Calculated properties

TiSn(BO3)2 (R-3); hybrid DFT (HSE06); computed energy gap 3.17 eV
Ba2TiWO6 (Fm-3m); DFT (r2SCAN); computed energy gap 0.00 eV